formula & symmetry & theory & energy of formation [eV per atom] \\
\hline
Ba3SrSn3Si & C2/m, #12 & DFT (r2SCAN) & -0.7 \\